DFT results

Formula, System, Theory, Remark, Shortest edge of the pseudocubic cell [Å], Middle edge of the pseudocubic cell [Å], Longest edge of the pseudocubic cell [Å]
"orthorhombic antipolar ZrO2 (space group No. 61, Pbca) containing cerium on 6.25% of its cation sites", "in-plane lattice fixed to the polar phase's (001) plane at +3% biaxial strain, most stable orientation of this phase, one Zr30Ce2O64 special quasirandom structure", r2SCAN+rVV10, not checked against measurements, 4.932, 5.240, 5.447
"Hf0.5Zr0.5O2:Ce (Pca2₁, Ce on 12.5% of cation sites)", "in-plane lattice fixed to the polar phase's (111) plane at +2% biaxial strain, most stable orientation of this phase, one Hf14Zr14Ce4O64 special quasirandom structure", DFT-LDA, not checked against measurements, 5.096, 5.111, 5.269
"antipolar orthorhombic (Pbca) HfO2 doped with 12.5 cat.% La, charge-compensated by oxygen vacancies on 3.12% of the O sites", "in-plane lattice fixed to the polar phase's (111) plane at +2% biaxial strain, most stable orientation of this phase, one Hf28La4O62 special quasirandom structure", r2SCAN meta-GGA, not checked against measurements, 5.123, 5.199, 5.318
polar orthorhombic (Pca21) HfO2 with In on 6.25% of the cation sites and compensating vacancies on 1.56% of the O sites, "in-plane lattice fixed to the polar phase's (001) plane at -2% biaxial strain, most stable orientation of this phase, one Hf30In2O63 special quasirandom structure", DFT (PBEsol), not checked against measurements, 4.927, 5.126, 5.253
antipolar orthorhombic (Pbca) Hf0.5Zr0.5O2 with Y on 3.12% of the cation sites and P on 3.12% of the cation sites, "stress-free, one quasi-random Hf15Zr15YPO64 cell", r2SCAN meta-GGA, not checked against measurements, 5.034, 5.106, 5.272
polar orthorhombic (Pca21) ZrO2 with Ga on 12.5% of the cation sites and compensating vacancies on 3.12% of the O sites, "in-plane lattice fixed to the polar phase's (111) plane at +2% biaxial strain, most stable orientation of this phase, one Zr28Ga4O62 special quasirandom structure", r2SCAN+rVV10, not checked against measurements; the best-oriented polar phase is strongly distorted, 5.063, 5.128, 5.294
"oxygen-deficient ferroelectric o-phase ZrO2 (Pca2_1), uncompensated, O-site vacancy fraction 1.56%", "coherent with the polar phase's (001) plane at -2% biaxial strain, in its own energetically preferred orientation, Zr32O63 simulation cell", DFT-LDA, not checked against measurements, 4.916, 5.108, 5.228
"HfO2 in the antipolar Pbca structure, dual-substituted on the cation sublattice with 12.5% Y and 6.25% Mo", "zero pressure, one Hf26Y4Mo2O64 SQS", r2SCAN+rVV10, not checked against measurements, 5.027, 5.077, 5.246
antipolar orthorhombic (Pbca) HfO2 with Ce on 12.5% of the cation sites, "clamped to the polar phase's (111) plane at 0% biaxial strain, in its own lowest orientation, one quasi-random Hf28Ce4O64 cell", r2SCAN+rVV10, not checked against measurements, 5.065, 5.109, 5.262
antipolar orthorhombic (Pbca) ZrO2 with Sr on 3.12% of the cation sites and Nb on 6.25% of the cation sites, "stress-free, one quasi-random Zr29Nb2SrO64 cell", r2SCAN meta-GGA, not checked against measurements, 5.051, 5.108, 5.274
orthorhombic Pbca (antipolar) Hf0.5Zr0.5O2 doped with La at a 6.25% cation-site fraction and O-deficient through 1.56% compensating and 1.56% uncompensated O-site vacancies, "zero pressure, one Hf15Zr15La2O62 SQS", DFT-LDA, not checked against measurements, 4.987, 5.051, 5.217
"antipolar orthorhombic (Pbca) ZrO2 doped with 12.5 cat.% Tm, charge-compensated by oxygen vacancies on 3.12% of the O sites", "zero pressure, one Zr28Tm4O62 SQS", r2SCAN meta-GGA, not checked against measurements, 5.099, 5.145, 5.267
antipolar o-phase of Hf0.5Zr0.5O2 with space group P 2_1/b 2_1/c 2_1/a (Pbca), "in-plane lattice fixed to the polar phase's (011) plane at 0% biaxial strain, most stable orientation of this phase, one Hf16Zr16O64 special quasirandom structure", r2SCAN meta-GGA, not checked against measurements, 5.024, 5.081, 5.267
"HfO2 in the antipolar Pbca structure, dual-substituted on the cation sublattice with 3.12% Mg and 3.12% Mo", "zero pressure, one Hf30MgMoO64 SQS", r2SCAN+rVV10, not checked against measurements, 4.983, 5.043, 5.209
antipolar Pbca phase of ZrO2 with 6.25% cation-site Nb and 3.12% anion-site N substitution, "zero pressure, one Zr30Nb2O62N2 SQS", DFT-LDA, not checked against measurements, 4.977, 5.024, 5.206
"Y,F-codoped t-Hf0.5Zr0.5O2 (P42/nmc) with 12.5% Y on the cation sublattice and 6.25% F on the anion sublattice", "zero pressure, one Hf14Zr14Y4O60F4 SQS", DFT-LDA, not checked against measurements, 5.055, 5.059, 5.143
antipolar orthorhombic (Pbca) Hf0.5Zr0.5O2 with Eu on 12.5% of the cation sites and compensating vacancies on 3.12% of the O sites, "stress-free, one quasi-random Hf14Zr14Eu4O62 cell", r2SCAN+rVV10, not checked against measurements, 5.075, 5.139, 5.271
"ZrO2 with the monoclinic P21/c structure, Al acceptors on 12.5% of the cation sublattice, O-site vacancies (3.12%) providing charge compensation", "in-plane lattice fixed to the polar phase's (001) plane at 0% biaxial strain, most stable orientation of this phase, one Zr28Al4O62 special quasirandom structure", r2SCAN+rVV10, not checked against measurements, 5.015, 5.229, 5.277
"antipolar orthorhombic (Pbca) Hf0.5Zr0.5O2 doped with 3.12 cat.% Ba, charge-compensated by oxygen vacancies on 1.56% of the O sites", "in-plane lattice fixed to the polar phase's (001) plane at -3% biaxial strain, most stable orientation of this phase, one Zr16Hf15BaO63 special quasirandom structure", DFT (PBEsol), not checked against measurements, 4.886, 5.104, 5.302
"antipolar orthorhombic (Pbca) Hf0.5Zr0.5O2 doped with 6.25 cat.% Sr, charge-compensated by oxygen vacancies on 3.12% of the O sites", "in-plane lattice fixed to the polar phase's (111) plane at 0% biaxial strain, most stable orientation of this phase, one Hf15Zr15Sr2O62 special quasirandom structure", r2SCAN meta-GGA, not checked against measurements, 5.039, 5.133, 5.285
antipolar orthorhombic (Pbca) Hf0.5Zr0.5O2 with Y on 6.25% of the cation sites and Ta on 6.25% of the cation sites, "clamped to the polar phase's (001) plane at 0% biaxial strain, in its own lowest orientation, one quasi-random Hf14Zr14Y2Ta2O64 cell", DFT (PBEsol), not checked against measurements, 5.020, 5.044, 5.247
"antipolar orthorhombic (Pbca) Hf0.5Zr0.5O2 doped with 3.12 cat.% Sr, charge-compensated by oxygen vacancies on 1.56% of the O sites", "in-plane lattice fixed to the polar phase's (111) plane at -2% biaxial strain, most stable orientation of this phase, one Zr16Hf15SrO63 special quasirandom structure", r2SCAN+rVV10, not checked against measurements, 4.991, 5.061, 5.215
antipolar orthorhombic (Pbca) Hf0.75Zr0.25O2 with Mg on 3.12% of the cation sites and compensating vacancies on 1.56% of the O sites, "stress-free, one quasi-random Hf23Zr8MgO63 cell", r2SCAN meta-GGA, not checked against measurements, 5.015, 5.083, 5.233
antipolar o-phase of ZrO2 with space group P 2_1/b 2_1/c 2_1/a (Pbca), "in-plane cell vectors of the polar phase's (101) plane scaled by +3% biaxial strain, own orientation of lowest energy", DFT (PBEsol), not checked against measurements, 5.113, 5.156, 5.202